compound & case & method & remark & surface density of contacts between the film's Hf and the electrode's Mo [per nm²] & shortest contact distance between film Hf and electrode Mo atoms [Å] & ⟨d⟩ of Hf(film)–Mo(electrode) contacts [Å] \\
\hline
zero-bias junction of FE Hf$_{0.5}$Zr$_{0.5}$O$_{2}$(001) (Pca2_1) with Ti-terminated TiN(111) on both sides & 8 cation planes thick, ordered alloy, rock-salt TiN strained to fit the film, abrupt single-domain model, polarization counted from cubic fluorite, with Mo in place of the metal of the electrode's first plane at its top interface, polarized away from the top interface, at the interface that the polarization points away from & r²SCAN+rVV10 & not checked against measurements; the film became distorted at an interface & 11.4 & 2.91 & 3.29 \\